DFT results

Q: What does DFT (PBEsol) give for Li2ClI (space group I-42d) (-1.5% biaxial strain in the (001) plane)?
A: The lowest zone-centre optic mode frequency (negative when imaginary) is 52.49 cm^-1, the mean electronic dielectric constant ε∞ is 3.044, the long-wavelength refractive index n∞ averaged over polarisation directions is 1.745 and the birefringence Δn (ne − no) is 0.011.